First-principles data

We ran PET-MAD-S 1.6 (machine-learned potential) on Ga2AlSbAs2 in C222 (remark: doubtful: the cell and its end members may not have kept one structure) and found that its energy of mixing from Ga2AlSb3 and Ga2AlAs3 in the F222 structure is 32.07 meV/atom.